Calculated properties

According to PET-OMAD-S (machine-learned potential), Hf3VPt4 in I4mm has a VRH shear modulus G of 67.14 GPa, a polycrystalline Young's modulus (Hill) of 177.6 GPa, a maximum phonon frequency at Γ (simulation cell) of 218.6 1/cm, a ν_VRH of 0.323, a vL (polycrystal) of 3.928 km/s and a polycrystalline transverse sound velocity of 2.009 km/s.

According to PET-OMat-S (machine-learned potential), CrSnO2 in P63/mmc has a VRH shear modulus G of 55.09 GPa, a polycrystalline Young's modulus (Hill) of 144.9 GPa, an elastic tensor component C11 of 230.6 GPa, an elastic tensor component C12 of 83.04 GPa, an elastic tensor component C13 of 57.69 GPa and an elastic tensor component C33 of 325.2 GPa.

According to PET-MAD-S 1.6 (machine-learned potential), Cd7S4Se3 in Imm2 has a VRH shear modulus G of 15.07 GPa, a polycrystalline Young's modulus (Hill) of 41.45 GPa, a ν_VRH of 0.375, a vL (polycrystal) of 3.845 km/s, a polycrystalline transverse sound velocity of 1.719 km/s and a θD from elastic constants of 192.9 K.

According to MACE-MPA-0 (machine-learned potential), Hg4ZnSTe4 in Cm has a VRH shear modulus G of 14.66 GPa, a polycrystalline Young's modulus (Hill) of 38.75 GPa, a maximum phonon frequency at Γ (simulation cell) of 237.1 1/cm, a ν_VRH of 0.322, a vL (polycrystal) of 2.818 km/s and a polycrystalline transverse sound velocity of 1.444 km/s.

At the LDA+U level, PdO2 in P-3m1 (remark: doubtful: it relaxed to a cell whose proportions differ from the given one's by over 8%) shows a VRH shear modulus G of 64.49 GPa, a polycrystalline Young's modulus (Hill) of 162.1 GPa, an elastic tensor component C11 of 375.4 GPa, an elastic tensor component C12 of 113.8 GPa, an elastic tensor component C13 of 61.60 GPa and an elastic tensor component C33 of 78.42 GPa.

At the PBEsol level, SrMgS2O8 in R-3 shows a VRH shear modulus G of 37.66 GPa, a polycrystalline Young's modulus (Hill) of 93.46 GPa, an elastic tensor component C11 of 125.2 GPa, an elastic tensor component C12 of 39.61 GPa and an elastic tensor component C13 of 37.15 GPa.

At the MACE-MPA-0 (machine-learned potential) level, RuNiCuAl3 in P4mm shows a VRH shear modulus G of 81.06 GPa, a polycrystalline Young's modulus (Hill) of 207.8 GPa, an elastic tensor component C11 of 251.7 GPa, an elastic tensor component C12 of 115.2 GPa, an elastic tensor component C13 of 116.4 GPa and an elastic tensor component C33 of 231.7 GPa.

At the r2SCAN level, RbPCl3F in P1 shows a VRH shear modulus G of 3.09 GPa, a polycrystalline Young's modulus (Hill) of 8.35 GPa, a ν_VRH of 0.352, a vL (polycrystal) of 2.414 km/s and a polycrystalline transverse sound velocity of 1.155 km/s.

According to PBEsol, Y2Zr3Zn2 in R3m has a VRH shear modulus G of 37.88 GPa, a polycrystalline Young's modulus (Hill) of 98.06 GPa, an elastic tensor component C11 of 143.0 GPa, an elastic tensor component C12 of 59.17 GPa, an elastic tensor component C13 of 43.14 GPa and an elastic tensor component C33 of 139.7 GPa.

At the MACE-MPA-0 (machine-learned potential) level, AgInSe2 in P3m1 shows a VRH shear modulus G of 8.49 GPa, a polycrystalline Young's modulus (Hill) of 23.81 GPa, an elastic tensor component C11 of 53.20 GPa, an elastic tensor component C12 of 38.37 GPa, an elastic tensor component C13 of 29.06 GPa and an elastic tensor component C33 of 66.60 GPa.

According to BEEF-vdW, Cs2RbIrH6 in Fm-3m has a VRH shear modulus G of 11.76 GPa, a polycrystalline Young's modulus (Hill) of 29.64 GPa, an elastic tensor component C11 of 35.23 GPa, an elastic tensor component C12 of 13.27 GPa, an elastic tensor component C44 of 12.31 GPa and a ν_VRH of 0.260.

According to MACE-MPA-0 (machine-learned potential), Mn2NiPt9 in P-3m1 has a VRH shear modulus G of 83.74 GPa, a polycrystalline Young's modulus (Hill) of 224.6 GPa, a maximum phonon frequency at Γ (simulation cell) of 193.5 1/cm, a ΔE_mix vs. Pm-3m MnPt3 and Pm-3m NiPt3 of 8.676 meV/atom, a ν_VRH of 0.341 and a vL (polycrystal) of 4.422 km/s.

According to PET-MAD-S 1.6+D3(BJ) (machine-learned potential), Ba2SrCa3As6 in R32 has a VRH shear modulus G of 24.97 GPa, a polycrystalline Young's modulus (Hill) of 62.76 GPa, a maximum phonon frequency at Γ (simulation cell) of 235.9 1/cm, a ΔE_mix vs. P-6m2 BaCaAs2 and P-6m2 SrCaAs2 of 6.541 meV/atom, a ν_VRH of 0.257 and a vL (polycrystal) of 4.208 km/s.

At the PET-OMat-S (machine-learned potential) level, Ta2Nb2MoP5 in P-6m2 shows a VRH shear modulus G of 122.4 GPa, a polycrystalline Young's modulus (Hill) of 303.4 GPa, an elastic tensor component C11 of 280.6 GPa, an elastic tensor component C12 of 115.0 GPa, an elastic tensor component C13 of 139.0 GPa and an elastic tensor component C33 of 445.3 GPa.

According to SevenNet-l3i5 (machine-learned potential), HfV2C2 in Immm has a VRH shear modulus G of 94.29 GPa, a polycrystalline Young's modulus (Hill) of 247.1 GPa, a ν_VRH of 0.310, a vL (polycrystal) of 6.416 km/s, a polycrystalline transverse sound velocity of 3.364 km/s and a θD from elastic constants of 487.5 K.

According to MACE-MPA-0 (machine-learned potential), In3AlS6 in R3 has a VRH shear modulus G of 25.69 GPa, a polycrystalline Young's modulus (Hill) of 69.41 GPa, an elastic tensor component C11 of 123.5 GPa, an elastic tensor component C12 of 69.77 GPa, an elastic tensor component C13 of 49.53 GPa and an elastic tensor component C33 of 117.5 GPa.

According to PET-OMAD-S (machine-learned potential), TaCr in Pm-3m has a VRH shear modulus G of 55.97 GPa, a polycrystalline Young's modulus (Hill) of 154.2 GPa, an elastic tensor component C11 of 327.9 GPa, an elastic tensor component C12 of 150.3 GPa, an elastic tensor component C44 of 40.72 GPa and a ν_VRH of 0.377.

According to SevenNet-l3i5 (machine-learned potential), Na2ScInI4Br2 in P-1 has a VRH shear modulus G of 5.05 GPa, a polycrystalline Young's modulus (Hill) of 13.14 GPa, a ν_VRH of 0.302, a vL (polycrystal) of 2.186 km/s, a polycrystalline transverse sound velocity of 1.165 km/s and a θD from elastic constants of 114.3 K.

According to PET-OMat-S (machine-learned potential), Ti2CuAl3 in Cmmm has a VRH shear modulus G of 67.72 GPa, a polycrystalline Young's modulus (Hill) of 169.4 GPa, a ν_VRH of 0.251, a vL (polycrystal) of 6.827 km/s, a polycrystalline transverse sound velocity of 3.938 km/s and a θD from elastic constants of 525.2 K.

At the PET-MAD-S 1.6 (machine-learned potential) level, HgSiF6 in R-3 shows a VRH shear modulus G of 12.43 GPa, a polycrystalline Young's modulus (Hill) of 32.84 GPa, an elastic tensor component C11 of 47.48 GPa, an elastic tensor component C12 of 11.87 GPa, an elastic tensor component C13 of 26.35 GPa and an elastic tensor component C33 of 61.70 GPa.

According to MACE-MPA-0 (machine-learned potential), ScCo2Ag in P4/mmm has a VRH shear modulus G of 49.09 GPa, a polycrystalline Young's modulus (Hill) of 130.7 GPa, an elastic tensor component C11 of 179.8 GPa, an elastic tensor component C12 of 97.58 GPa, an elastic tensor component C13 of 115.3 GPa and an elastic tensor component C33 of 146.2 GPa.

At the SevenNet-l3i5 (machine-learned potential) level, MgCu5 in P-62m shows a VRH shear modulus G of 33.38 GPa, a polycrystalline Young's modulus (Hill) of 91.10 GPa, an elastic tensor component C11 of 136.7 GPa, an elastic tensor component C12 of 89.60 GPa, an elastic tensor component C13 of 91.90 GPa and an elastic tensor component C33 of 212.0 GPa.

According to PET-OMAD-S (machine-learned potential), Rb2K2BeP2 in R-3m has a VRH shear modulus G of 5.63 GPa, a polycrystalline Young's modulus (Hill) of 15.19 GPa, an elastic tensor component C11 of 28.98 GPa, an elastic tensor component C12 of 11.15 GPa, an elastic tensor component C13 of 8.20 GPa and an elastic tensor component C33 of 39.90 GPa.

At the r2SCAN level, CrCoSe2 in P-31m (remark: doubtful) shows a VRH shear modulus G of 33.66 GPa, a polycrystalline Young's modulus (Hill) of 90.75 GPa, an elastic tensor component C11 of 144.2 GPa, an elastic tensor component C12 of 78.87 GPa, an elastic tensor component C13 of 75.86 GPa and an elastic tensor component C33 of 145.1 GPa.